First-principles data

Q: What does DFT (r2SCAN) give for V₆MoMn₅ in Immm?
A: The bulk resistivity times mean free path along the axis where the product is largest is 14.4 ×10⁻¹⁶ Ω m² and the transport spin polarisation is -11 %.

Q: What does DFT (r2SCAN) give for Sr₂Au₃Al₆ in P6̄2m?
A: The bulk resistivity times mean free path along the axis where the product is largest is 31.8 ×10⁻¹⁶ Ω m².

Task: estimate the DFT (r2SCAN) result for Hf₂IrIn in P4/mmm.
Answer: bulk resistivity times mean free path along the axis where the product is largest 27.8 ×10⁻¹⁶ Ω m²

Q: What does DFT (r2SCAN) give for Sr2Pd2Sn in Fdd2?
A: The bulk resistivity times mean free path along the axis where the product is largest is 275 ×10⁻¹⁶ Ω m².

Q: What does r2SCAN+rVV10 give for YSb3 in Pmm2?
A: The bulk resistivity times mean free path along the axis where the product is largest is 643 ×10⁻¹⁶ Ω m².

Task: estimate the DFT (r2SCAN) result for Pt₃Ge in I4/mcm.
Answer: bulk resistivity times mean free path along the axis where the product is largest 60.9 ×10⁻¹⁶ Ω m²

Task: estimate the DFT (r2SCAN) result for BaInGa2Sn in Imm2.
Answer: bulk resistivity times mean free path along the axis where the product is largest 104 ×10⁻¹⁶ Ω m²

Q: What does DFT (r2SCAN) give for MgRh₅Zn₄ in P4/mmm?
A: The bulk resistivity times mean free path along the axis where the product is largest is 11.0 ×10⁻¹⁶ Ω m².

Task: estimate the DFT (r2SCAN) result for CaAg₆Ga₆ in Immm.
Answer: bulk resistivity times mean free path along the axis where the product is largest 16.7 ×10⁻¹⁶ Ω m²

Task: estimate the DFT (r2SCAN) result for Cr5B2As in I4/mcm.
Answer: bulk resistivity times mean free path along the axis where the product is largest 33.4 ×10⁻¹⁶ Ω m²

Q: What does DFT (r2SCAN) give for V₄Si₂N in Pbam?
A: The bulk resistivity times mean free path along the axis where the product is largest is 27.9 ×10⁻¹⁶ Ω m² and the transport spin polarisation is -11 %.

Q: What does DFT (r2SCAN) give for Mg₂RhPd₂Zn₅ in P4/mbm?
A: The bulk resistivity times mean free path along the axis where the product is largest is 18.0 ×10⁻¹⁶ Ω m².

Q: What does DFT (r2SCAN) give for Zr₈C₅N₃ in R3̄m?
A: The bulk resistivity times mean free path along the axis where the product is largest is 13.5 ×10⁻¹⁶ Ω m².

Q: What does DFT (r2SCAN) give for MgMnCu4Ga2 in P4/mmm?
A: The bulk resistivity times mean free path along the axis where the product is largest is 14.2 ×10⁻¹⁶ Ω m² and the transport spin polarisation is 50 %.

Task: estimate the DFT (r2SCAN) result for LaMnGe2 in P21/m.
Answer: bulk resistivity times mean free path along the axis where the product is largest 36.8 ×10⁻¹⁶ Ω m²

Q: What does DFT (r2SCAN) give for SrAu5Al in I-4m2?
A: The bulk resistivity times mean free path along the axis where the product is largest is 19.9 ×10⁻¹⁶ Ω m².